Relaxed structures from a DFT study of a regular Si-O bond near the interface of amorphous Al2O3 on amorphous SiO2

They can include metastable forms and reference structures, such as a clean host or a free molecule. Learned potentials proposed many of the starting structures, and made any amorphous part.

A reaction's end (Al52HO148Si35, net moment 1 μB), relaxed in HSE06:
236
Lattice="11 0 0 0 11 0 0 0 24.3453" pbc="T T T"
Al 2.362 8.509 0.014
Al 5.35 1.071 0.091
Al 2.49 2.973 0.123
O 2.88 6.394 0.21
Si 7.112 7.509 0.228
O 1.023 2.031 0.321
O 4.163 8.791 0.29
Si 8.887 5.252 0.422
O 4.08 2.241 0.469
O 2.359 10.377 0.543
Al 5.99 4.92 0.581
Al 0.844 0.292 0.699
Al 10.503 2.897 0.826
O 7.637 4.444 1.139
O 9.455 1.601 1.16
O 6.055 6.641 1.158
Al 9.832 7.842 1.226
O 8.081 8.408 1.21
Al 3.823 10.094 1.559
O 5.129 0.27 1.694
O 2.628 3.755 1.743
O 9.52 6.127 1.666
O 1.862 8.094 1.661
Al 2.378 6.42 1.93
Al 4.174 3.033 2.139
O 5.424 4.206 2.062
O 10.907 3.633 2.381
O 0.613 10.959 2.448
Al 8.5 1.363 2.543
O 10.512 8.633 2.572
Al 7.385 9.184 2.801
Al 1.256 9.289 2.84
O 7.489 10.93 2.753
O 1.181 5.619 2.92
Al 5.42 6.875 2.902
O 5.766 8.569 2.889
Al 7.13 4.21 2.992
Al 10.309 5.231 3.006
O 7.078 2.367 3.06
O 3.055 9.98 3.126
Al 5.924 0.951 3.217
Al 1.517 3.785 3.168
O 3.674 6.533 3.18
O 4.42 2.083 3.587
O 8.755 4.469 3.714
Al 0.31 0.989 3.842
O 9.6 1.494 3.93
O 1.646 2.106 3.871
O 6.37 5.714 3.893
O 8.351 8.422 4.016
O 10.191 6.357 4.345
Al 10.201 8.099 4.302
O 2.764 4.166 4.414
O 1.019 8.598 4.452
Al 3.863 10.374 4.627
O 5.543 10.921 4.633
Al 3.027 5.847 4.786
Al 3.174 2.44 4.941
O 0.258 0.023 5.352
Al 9.436 2.493 5.388
O 10.875 3.481 5.411
Al 9.163 5.29 5.378
O 3.028 0.654 5.529
O 3.588 8.878 5.546
Al 6.253 6.04 5.727
O 4.436 5.788 5.777
Al 7.949 8.308 5.758
Al 1.891 8.404 5.919
O 8.014 6.477 5.993
O 9.845 8.62 6.031
O 8.409 3.738 6.103
O 6.139 7.828 6.12
O 7.95 10.148 6.058
Al 6.493 0.122 6.177
O 1.997 6.669 6.167
Al 9.701 10.487 6.348
Al 1.598 0.296 6.461
O 6.549 1.761 6.551
O 9.536 1.317 6.685
O 3.563 3.047 6.662
O 10.3 5.576 6.796
Al 4.76 8.62 6.814
Al 0.027 4.021 7.048
O 6.128 4.684 6.998
Al 7.104 3.24 7.134
Al 4.371 4.634 7.21
O 1.722 9.687 7.18
O 5.606 10.097 7.242
O 1.28 1.551 7.642
O 1.601 4.332 7.698
Al 1.893 6.081 7.966
Al 9.833 6.707 8
O 10.089 10.545 8.127
Al 2.549 2.879 8.206
Al 10.523 1.357 8.26
O 3.657 5.97 8.275
O 10.156 3.164 8.391
O 4.064 8.783 8.47
O 8.796 8.071 8.569
O 8.607 5.648 8.848
Al 2.405 9.297 8.8
O 0.382 6.654 8.868
O 7.325 3.263 8.964
O 4.289 3.701 8.985
Al 5.709 9.622 8.969
Al 8.969 9.714 9.18
O 7.335 10.352 9.341
Al 8.936 3.986 9.37
Al 7.69 7.016 9.47
O 6.196 7.932 9.697
O 5.052 0.098 9.752
O 2.085 2.612 9.92
Al 5.831 3.613 9.895
Al 3.853 5.405 9.985
O 2.388 10.649 9.99
O 10.867 1.066 10.125
O 2.027 5.281 10.121
O 5.662 5.286 10.428
Al 6.68 0.588 10.549
Al 0.69 6.4 10.673
Al 1.609 1.148 10.756
O 9.613 9.875 10.78
O 8.312 1.202 10.916
O 9.661 4.168 10.937
Si 9.697 0.425 11.146
O 1.684 7.944 11.052
Al 3.989 10.698 11.086
O 5.909 2.372 11.182
O 7.752 6.736 11.203
O 4.013 6.832 11.188
Al 1.787 3.854 11.258
Al 5.875 6.952 11.292
O 10.285 7.21 11.305
H 0.997 8.565 11.342
O 3.418 3.949 11.893
O 5.859 10.804 11.947
Si 3.085 7.864 12.018
O 3.731 9.273 12.019
O 3.022 0.825 12.07
O 0.998 2.437 12.159
Si 9.014 7.018 12.232
O 1.06 5.316 12.304
O 7.524 3.903 12.402
Si 9.091 4.239 12.445
O 10.287 0.63 12.639
Si 6.382 2.856 12.719
O 5.991 7.675 12.892
O 9.199 5.686 13.12
O 8.563 8.193 13.229
Si 10.856 2.012 13.269
O 9.798 3.188 13.411
O 2.507 7.3 13.395
Si 6.085 0.101 13.516
Si 3.68 3.752 13.473
O 6.821 1.554 13.571
O 5.289 3.687 13.577
Si 3.205 0.834 13.712
Si 1.713 5.907 13.697
Si 7.073 8.324 13.891
O 3.114 2.383 14.126
O 4.62 0.236 14.169
O 6.901 9.92 14.195
O 2.855 4.902 14.265
O 2.066 10.959 14.436
O 0.549 6.23 14.736
O 0.252 1.717 14.79
O 7.049 7.635 15.344
Si 1.052 0.552 15.56
O 0.104 10.41 16.143
Si 10.938 6.453 16.207
O 10.399 7.964 16.416
O 9.711 5.435 16.467
O 1.895 1.222 16.739
Si 6.814 7.782 16.927
O 5.349 7.181 17.245
Si 10.646 9.326 17.248
O 1.113 6.165 17.257
O 6.994 9.367 17.363
O 8.138 1.126 17.608
O 1.621 3.636 17.683
O 7.753 6.708 17.684
Si 8.798 5.493 17.81
O 3.098 8.131 17.844
O 8.171 3.979 17.958
O 9.366 9.867 18.044
Si 1.855 2.102 18.073
Si 7.909 10.535 18.097
Si 1.818 5.129 18.256
O 3.386 5.545 18.275
Si 4.155 6.982 18.279
O 0.717 9.07 18.411
Si 8 2.478 18.575
O 3.267 1.959 18.851
Si 2.222 8.95 18.911
O 9.739 6.013 19.026
O 0.726 1.485 19.082
O 2.848 10.409 19.051
O 6.506 2.266 19.19
O 7.253 10.753 19.573
O 1.091 5.181 19.708
O 9.05 2.395 19.828
O 4.652 7.218 19.816
Si 3.342 0.695 19.863
Si 6.337 0.969 20.163
O 4.835 0.452 20.309
Si 10.662 5.678 20.316
O 2.316 8.156 20.318
Si 0.754 1.276 20.704
Si 3.64 7.559 21.043
O 2.307 0.969 21.097
O 9.707 4.641 21.102
O 10.764 0.142 21.25
Si 9.655 3.058 21.191
O 0.208 2.626 21.382
O 10.999 6.767 21.426
O 6.706 1.437 21.63
O 3.351 6.264 21.938
O 4.318 8.693 21.974
O 9.919 8.926 22.102
O 8.807 2.623 22.485
Si 10.019 10.466 22.533
Si 0.018 7.851 22.612
O 8.535 0.043 22.794
Si 7.754 1.451 22.841
O 1.518 8.379 22.888
O 2.493 4.13 23.232
Si 3.424 5.429 23.314
Si 5.04 9.224 23.289
O 5.115 10.796 23.32
O 6.447 8.437 23.475
O 4.96 4.983 23.591
O 7.995 6.32 23.876
O 10.82 10.551 23.911
O 10.508 7.394 24.075
O 6.897 1.764 24.166
O 9.979 4.268 24.218
